Computed values

Task: estimate the HSE result for As3Ca3Mg6PSb2 (P31m, #157).
Answer: calculated VBM–CBM gap 1.74 eV